Simulation summary

At the r2SCAN level, an O atom (bonded to 2 In, 1 Ga and 1 Zn; to 2 In and 1 Ga without the defect; 4.00 Å from the defect) at interstitial H (charge -1; as H on metal; nearest metals In at 1.8 Å, In at 2.1 Å, Zn at 2.6 Å, Ga at 3.1 Å and In at 3.2 Å) in amorphous In-Ga-Zn oxide (In:Ga:Zn = 3:1:2) (remark: not checked against measurements; a learned potential made the glass; usually not the lowest form at this charge; without the cell's charged background, about 0.2 eV higher per unit of positive charge; with the core hole its sign may differ) shows an initial-state oxygen 1s core-electron binding energy minus its mean value in the film without defects of 0.15 eV and an initial-state ΔBE(O 1s) vs. the same atom without the defect of 0.10 eV.
According to r2SCAN, an O atom (bonded to 1 In, 2 Ga and 1 Zn; 2.49 Å from the defect) at an O vacancy holding one H (charge -1; as H on metal; the missing O was bonded to 3 Ga; nearest metals Ga at 1.9 Å, Ga at 2.4 Å, Ga at 2.5 Å, Ga at 2.7 Å and Zn at 3.4 Å) in amorphous phase of InGaZnO4 (3 K/ps quench) (remark: not checked against measurements; a learned potential made the glass; it may ionize in a larger cell; metals trap two of the electrons, and in HSE06 such forms are almost never as stable as charge +1; without the cell's charged background, about 0.2 eV higher per unit of positive charge; with the core hole its sign may differ) has an initial-state oxygen 1s core-electron binding energy minus its mean value in the film without defects of 0.28 eV and an initial-state ΔBE(O 1s) vs. the same atom without the defect of 0.36 eV.
According to r2SCAN, an O atom (bonded to 3 In; 3.98 Å from the defect) at interstitial H (charge -1; as H on metal; nearest metals Zn at 1.8 Å, In at 1.9 Å, Zn at 3.0 Å, Zn at 3.1 Å and In at 3.2 Å) in amorphous oxide with a metal composition of In:Ga:Zn = 4:2:3 (remark: not checked against measurements; a learned potential made the glass; usually not the lowest form at this charge; without the cell's charged background, about 0.2 eV higher per unit of positive charge; with the core hole its sign may differ) has an initial-state oxygen 1s core-electron binding energy minus its mean value in the film without defects of -0.44 eV and an initial-state ΔBE(O 1s) vs. the same atom without the defect of -0.25 eV.
According to r2SCAN, an O atom (bonded to 1 Ga and 3 Zn; 2.77 Å from the defect) at interstitial H (charge +1; as a hydroxyl; nearest metals Ga at 2.4 Å, Zn at 2.5 Å, Zn at 2.6 Å, Zn at 2.8 Å and Ga at 2.9 Å) in amorphous oxide with a metal composition of In:Ga:Zn = 1:1:2 (remark: not checked against measurements; a learned potential made the glass; without the cell's charged background, about 0.2 eV higher per unit of positive charge; with the core hole its sign may differ) has an initial-state oxygen 1s core-electron binding energy minus its mean value in the film without defects of 0.44 eV and an initial-state ΔBE(O 1s) vs. the same atom without the defect of 0.02 eV.
At the r2SCAN level, interstitial H (charge +1) in amorphous Ga-Zn-O with Ga:Zn = 2:1 (remark: not checked against measurements; a learned potential made the glass; without the cell's charged background, about 0.2 eV higher per unit of positive charge; with the core hole its sign may differ; some sites include a lasting rearrangement of the glass) shows an initial-state O 1s BE shift (avg. over non-OH O within 4 Å of the defect vs. same atoms without it, avg. of 6 sites) of 0.16 eV, an O 1s core-level shift ΔE_B in the initial-state approximation, averaged over O within 4 Å of the defect excluding hydroxyl groups and referenced to those atoms without the defect (lowest value among 6 sites) of 0.08 eV and an initial-state O 1s binding energy shift (averaged over non-hydroxyl O within 4 Å of the defect, relative to the same atoms in the defect-free structure, maximum of 6 sites) of 0.22 eV.
At the r2SCAN level, an O atom (bonded to 2 In and 2 Zn; 3.19 Å from the defect) at interstitial H (charge -1; as a hydroxyl; nearest metals In at 2.4 Å, Zn at 2.5 Å, Zn at 2.6 Å, Zn at 2.8 Å and Zn at 2.9 Å) in amorphous In-Zn oxide (In:Zn = 1:3) (remark: not checked against measurements; a learned potential made the glass; it may ionize in a larger cell; metals trap two of the electrons, and in HSE06 such forms are almost never as stable as charge +1; includes a lasting rearrangement of the glass; without the cell's charged background, about 0.2 eV higher per unit of positive charge; with the core hole its sign may differ) shows an initial-state oxygen 1s core-electron binding energy minus its mean value in the film without defects of 0.24 eV and an initial-state ΔBE(O 1s) vs. the same atom without the defect of -0.09 eV.
According to r2SCAN, an O atom (bonded to 2 In and 1 Ga; 3.15 Å from the defect) at an O vacancy holding two H (charge +2; as one H on metal and a hydroxyl; the missing O was bonded to 1 In and 2 Ga; nearest metals Ga at 1.6 Å, In at 2.1 Å, Ga at 2.7 Å, Ga at 3.0 Å and In at 3.2 Å) in amorphous In-Ga-O with In:Ga = 1:1 (remark: not checked against measurements; a learned potential made the glass; without the cell's charged background, about 0.2 eV higher per unit of positive charge; with the core hole its sign may differ) has an initial-state oxygen 1s core-electron binding energy minus its mean value in the film without defects of -0.34 eV and an initial-state ΔBE(O 1s) vs. the same atom without the defect of 0.07 eV.
According to r2SCAN, an O atom (bonded to 1 In, 2 Ga and 1 Zn; 2.84 Å from the defect) at interstitial H (charge -1; as H on metal; nearest metals Zn at 1.7 Å, In at 2.0 Å, In at 2.6 Å, Zn at 3.0 Å and Ga at 3.1 Å) in amorphous oxide with a metal composition of In:Ga:Zn = 1:2:1 (remark: not checked against measurements; a learned potential made the glass; usually not the lowest form at this charge; without the cell's charged background, about 0.2 eV higher per unit of positive charge; with the core hole its sign may differ) has an initial-state oxygen 1s core-electron binding energy minus its mean value in the film without defects of -0.17 eV and an initial-state ΔBE(O 1s) vs. the same atom without the defect of -0.07 eV.
At the r2SCAN level, an O atom (bonded to 1 In, 1 Ga and 1 Zn; 3.66 Å from the defect) at an O vacancy (charge 0; the missing O was bonded to 1 In, 1 Ga and 2 Zn; nearest metals Ga at 1.6 Å, In at 1.7 Å, Zn at 2.4 Å, Zn at 2.5 Å and Zn at 3.5 Å) in amorphous oxide with a metal composition of In:Ga:Zn = 4:1:1 (remark: not checked against measurements; a learned potential made the glass; with the core hole its sign may differ) shows an initial-state oxygen 1s core-electron binding energy minus its mean value in the film without defects of -0.09 eV and an initial-state ΔBE(O 1s) vs. the same atom without the defect of -0.02 eV.
At the r2SCAN level, an O atom (bonded to 1 In and 2 Zn; 3.46 Å from the defect) at an O vacancy (charge 0; the missing O was bonded to 2 In, 1 Ga and 1 Zn; nearest metals Zn at 1.8 Å, In at 1.8 Å, Ga at 2.3 Å, In at 2.6 Å and Zn at 3.3 Å) in amorphous oxide with a metal composition of In:Ga:Zn = 1:3:6 (remark: not checked against measurements; a learned potential made the glass; it may ionize in a larger cell; with the core hole its sign may differ) shows an initial-state oxygen 1s core-electron binding energy minus its mean value in the film without defects of -0.42 eV and an initial-state ΔBE(O 1s) vs. the same atom without the defect of 0.03 eV.
According to r2SCAN, an O atom (bonded to 2 In and 1 Zn; 3.44 Å from the defect) at interstitial H (charge +1; as a hydroxyl; nearest metals In at 2.6 Å, In at 2.6 Å, In at 2.7 Å, In at 2.8 Å and In at 2.8 Å) in amorphous In-Zn-O with In:Zn = 1:1 (remark: not checked against measurements; a learned potential made the glass; includes a lasting rearrangement of the glass; without the cell's charged background, about 0.2 eV higher per unit of positive charge; with the core hole its sign may differ) has an initial-state oxygen 1s core-electron binding energy minus its mean value in the film without defects of -0.08 eV and an initial-state ΔBE(O 1s) vs. the same atom without the defect of 0.01 eV.
According to r2SCAN, an O atom (bonded to 2 Ga and 1 Zn; 2.68 Å from the defect) at an O vacancy holding one H (charge +1; as H on metal; the missing O was bonded to 1 In and 2 Ga; nearest metals Zn at 2.0 Å, In at 2.3 Å, Ga at 2.7 Å, Ga at 3.1 Å and Ga at 3.4 Å) in amorphous oxide with a metal composition of In:Ga:Zn = 1:4:1 (remark: not checked against measurements; a learned potential made the glass; includes a lasting rearrangement of the glass; without the cell's charged background, about 0.2 eV higher per unit of positive charge; with the core hole its sign may differ) has an initial-state oxygen 1s core-electron binding energy minus its mean value in the film without defects of 0.56 eV and an initial-state ΔBE(O 1s) vs. the same atom without the defect of -0.19 eV.
According to r2SCAN, an O atom (bonded to 1 In and 3 Zn; 3.43 Å from the defect) at interstitial H (charge +1; as a hydroxyl; nearest metals Zn at 2.5 Å, Zn at 2.5 Å, Zn at 2.5 Å, Zn at 2.6 Å and Zn at 2.7 Å) in amorphous In-Zn-O with In:Zn = 1:5 (remark: not checked against measurements; a learned potential made the glass; without the cell's charged background, about 0.2 eV higher per unit of positive charge; with the core hole its sign may differ) has an initial-state oxygen 1s core-electron binding energy minus its mean value in the film without defects of 0.21 eV and an initial-state ΔBE(O 1s) vs. the same atom without the defect of 0.01 eV.
At the r2SCAN level, an O atom (bonded to 1 In and 2 Ga; 2.91 Å from the defect) at interstitial H (charge -1; as H on metal; nearest metals In at 1.9 Å, In at 2.0 Å, Ga at 3.2 Å, Ga at 3.3 Å and In at 3.3 Å) in amorphous In-Ga-Zn oxide (In:Ga:Zn = 2:1:1) (remark: not checked against measurements; a learned potential made the glass; usually not the lowest form at this charge; without the cell's charged background, about 0.2 eV higher per unit of positive charge; with the core hole its sign may differ) shows an initial-state oxygen 1s core-electron binding energy minus its mean value in the film without defects of -0.15 eV and an initial-state ΔBE(O 1s) vs. the same atom without the defect of 0.07 eV.
According to r2SCAN, an O atom (bonded to 2 In and 2 Zn; to 3 In and 2 Zn without the defect; 2.69 Å from the defect) at an O vacancy (charge +2; the missing O was bonded to 1 In and 2 Zn; nearest metals Zn at 2.2 Å, Zn at 2.3 Å, In at 2.4 Å, Zn at 3.1 Å and In at 3.1 Å) in amorphous oxide with a metal composition of In:Ga:Zn = 2:1:3 (remark: not checked against measurements; a learned potential made the glass; without the cell's charged background, about 0.2 eV higher per unit of positive charge; with the core hole its sign may differ) has an initial-state oxygen 1s core-electron binding energy minus its mean value in the film without defects of 0.70 eV and an initial-state ΔBE(O 1s) vs. the same atom without the defect of 0.32 eV.
According to r2SCAN, an O atom (neighbours Zn at 1.98 Å (which has 4 O), In at 2.14 Å (5 O), In at 2.20 Å (5 O), In at 2.27 Å (6 O); 2.69 Å from the defect) at an O vacancy holding one H (charge +1; as H on metal; the missing O was bonded to 3 In and 1 Ga; nearest metals Ga at 1.8 Å, In at 2.2 Å, In at 2.3 Å, In at 2.3 Å and In at 3.4 Å) in amorphous oxide with a metal composition of In:Ga:Zn = 5:1:3 (remark: not checked against measurements; a learned potential made the glass; without the cell's charged background, about 0.2 eV higher per unit of positive charge; with the core hole its sign may differ) has an initial-state oxygen 1s core-electron binding energy minus its mean value in the film without defects of 0.24 eV and an initial-state ΔBE(O 1s) vs. the same atom without the defect of 0.40 eV.